* full-Heusler Fe2NbGa (space group Fm-3m): r2SCAN mean Fe spin magnetic moment including the spin polarization it induces 1.68 μB
* F6KMnRb2 (space group I4/m): r2SCAN+U mean Mn spin magnetic moment including the spin polarization it induces 4 μB
* Ba3Ir2O7 (space group I4/mmm): r2SCAN mean Ir spin magnetic moment including the spin polarization it induces 0.73 μB
* SrNi2(PO4)2·2H2O (space group C2/m): r2SCAN+U mean Ni spin magnetic moment including the spin polarization it induces 2 μB
* LuWO4 (space group I41/a): r2SCAN+U mean W spin magnetic moment including the spin polarization it induces 1 μB
* Cs3RbRh2O6 (space group C2/m): r2SCAN+rVV10 mean Rh spin magnetic moment including the spin polarization it induces 1 μB
* CrF5Y (space group P21/c): r2SCAN+U mean Cr spin magnetic moment including the spin polarization it induces 4 μB
* NiO5Se2 (space group C2/c): r2SCAN+U+rVV10 mean Ni spin magnetic moment including the spin polarization it induces 2 μB
* CaAgMgF6 (space group P42nm): r2SCAN mean Ag spin magnetic moment including the spin polarization it induces 1 μB
* Li3PaV2S6 (space group C2/m): r2SCAN mean V spin magnetic moment including the spin polarization it induces 2.83 μB
* Ba2BiCoO6 (space group I4/mmm): r2SCAN mean Co spin magnetic moment including the spin polarization it induces 3.73 μB
* FeMnSbTi (space group F-43m): r2SCAN mean Mn spin magnetic moment including the spin polarization it induces 2.56 μB, mean Fe spin magnetic moment including the spin polarization it induces 1.75 μB